First-principles data

With HISS, we obtain for a complex of one oxygen vacancy and 2 hydrogen atoms near the interface of orthorhombic-phase HfO2(100) on amorphous SiO2 (orthorhombic HfO2 side, distance to interface 1 = 0.7 Å) (remark: one site in one model; a metastable level in HSE06; the passivant doesn't stay bonded at the defect; its depth differs with its charge; the same calculation in HSE06 missed its lab check) a (+4/+3) charge transition level above the VBM of orthorhombic HfO2 of 4.15 eV and a (+3/+2) charge transition level above the VBM of orthorhombic HfO2 of 1.98 eV.